DFT results

r²SCAN+rVV10 gives HfNaRbBr6 in P-31c a per-atom electron population of the occupied Rb(4p) states of 6.0, an occupied Rb 4p band centre relative to the VBM of -8.90 eV, a per-atom electron population of the occupied Hf(5d) states of 2.5, a per-atom electron population of the occupied Br(4p) states of 5.5 and an occupied Br 4p band centre relative to the VBM of -1.13 eV.

DFT (r2SCAN) gives V3Ti in Fm-3m a reflectance (λ = 450 nm) of 49 %, a reflectance (λ = 550 nm) of 49 %, a reflectance (λ = 633 nm) of 52 % and a reflectance (λ = 650 nm) of 52 %.